Simulation summary

Within LAK on r2SCAN geometries, a Zn atom (bonded to 4 O; 3.29 Å from the defect) at an O vacancy holding one H (charge +1; as H on metal; the missing O was bonded to 1 Ga and 3 Zn; nearest metals Ga at 1.7 Å, Zn at 2.1 Å, Zn at 2.4 Å, Zn at 2.8 Å and Zn at 3.3 Å) in a-InGaZnO (In:Ga:Zn = 1:3:6) (remark: such values missed their lab check; a learned potential made the glass) is found to have a C_Q(⁶⁷Zn) of 35.0 MHz.
solid C12H32N4Si (SMILES CC(C)N[Si](NC(C)C)(NC(C)C)NC(C)C) (molecular crystal, space group C2, 1 formula unit per primitive cell) was studied in r2SCAN-D4//rev-vdW-DF2 (remark: the same calculation in rev-vdW-DF2 missed its lab check on differences between like compounds; melting and decomposition are ignored), where its decadic logarithm of the saturation pressure p<sub>sat</sub> in Pa at 25 °C equals -2.0, its decadic logarithm of the saturation pressure p<sub>sat</sub> in Pa at 75 °C equals 1.0, its decadic logarithm of the saturation pressure p<sub>sat</sub> in Pa at 125 °C equals 3.2, its decadic logarithm of the saturation pressure p<sub>sat</sub> in Pa at 175 °C equals 4.8 and its temperature for a sublimation pressure of 1 Torr equals 373 K.